Simulation summary

Compound, Space group, System, Method, Remark, Result
amorphous In-Ga-Zn oxide (In:Ga:Zn = 1:1:2), -, "Ga atom (bonded to 4 O; 3.96 Å from the defect) (the lower in coupling of 2 such) at an O vacancy holding two H (charge 0; as two H on metals; the missing O was bonded to 3 In and 1 Zn; nearest metals In at 2.1 Å, Zn at 2.3 Å, In at 2.5 Å, In at 2.6 Å and Zn at 3.4 Å)", HSE06 on r2SCAN geometries, such values missed their lab check; a learned potential made the glass; includes a lasting rearrangement of the glass, gallium-71 quadrupolar coupling C_Q -15.9 MHz
metallic rhodium (Rh), "Fm-3m, no. 225", "Br at a vacancy trap site, exposed to HBr and H2 at 1 bar each, equilibrium vacancy population, compound formation suppressed", RPBE on rescaled r2SCAN geometries, not checked against measurements, base-10 logarithm of the solid solubility of bromine at 100 °C in atoms per matrix atom -52.6; base-10 logarithm of the solid solubility of bromine at 400 °C in atoms per matrix atom -30.9; base-10 logarithm of the solid solubility of bromine at 800 °C in atoms per matrix atom -20.8
isolated neutral Si–Ag atom pair, -, "lowest-energy state found, zero impact parameter, as a function of c.m. collision energy", scalar-relativistic Hartree-Fock, not checked against measurements, closest-approach distance at 1000 eV 0.536 Å; closest-approach distance at 3000 eV 0.3643 Å
the reaction CH2NH* → CH2* + NH* on Al/Ni-terminated NiAl(110), -, -, r2SCAN+rVV10//rev-vdW-DF2, the same calculation in rev-vdW-DF2 missed its lab check, reaction barrier measured from the adsorbed reactant 0.99 eV; apparent activation energy relative to the gas-phase reactant -0.39 eV
amorphous InGaZnO4 with a low mass density of 4.75 g cm⁻³, -, "In atom (with a share of the trapped electrons; neighbours O at 2.15, 2.22, 2.23 and 2.23 Å; nearest metal Ga at 2.71 Å; 5.23 Å from the defect) at an O vacancy holding one H (charge -1; as H on metal; the missing O was bonded to 2 Ga and 1 Zn; nearest metals Zn at 1.7 Å, Ga at 1.7 Å, Ga at 2.9 Å, Ga at 3.5 Å and In at 3.8 Å)", LAK on r2SCAN geometries, "such values missed their lab check, which had only other elements; a learned potential made the glass; metals trap two of the electrons, and in HSE06 such forms are almost never as stable as charge +1; the sign means little, as η is near 1", ¹¹⁵In NQCC (C_Q) 110 MHz; asymmetry ηQ of the quadrupole coupling tensor 0.95
"amorphous Si3N4 film surface with NH2 and NH site densities of 4.3 and 4.3 nm⁻², respectively", -, "MoO2Cl2 adsorbed on a full inhibitor layer of butylamine (bound by BuNH2 → C4H11N*; 1.7 per nm²), supercell area of 1.16 nm²", transition-state theory on optB88-vdW//r2SCAN+rVV10, not checked against measurements; one patch of a glass that a learned potential made; the slab has a lower form; with estimated vibrations, Arrhenius activation energy of molecular desorption at 400 °C 1.77 eV; log10 of the molecular desorption rate constant in s⁻¹ at 250 °C -0.1; log10 of the molecular desorption rate constant in s⁻¹ at 400 °C 3.7; log10 of the molecular desorption rate constant in s⁻¹ at 550 °C 6.1
Mo(CO)6* + O* -> Mo(CO)5* + CO2* on Mo (321), -, -, optB88-vdW//rev-vdW-DF2, this method puts whole depositions too far uphill, energy of reaction with all species adsorbed separately 0.21 eV
perovskite BaTiO3 supercell of 8 formula units with 2 Ti replaced by Ga and 1 O removed, -, "most stable configuration found, fully relaxed, P4mm symmetry, pseudocubic a ≤ b ≤ c", r2SCAN+rVV10, not checked against measurements, "cell parameter a 3.949 Å; lattice constant b 3.949 Å; lattice parameter c 4.098 Å; formula-unit volume 63.91 Å3; ⟨B–X–B⟩ angle (B = octahedral cation, X = bridging anion) 173.3 °"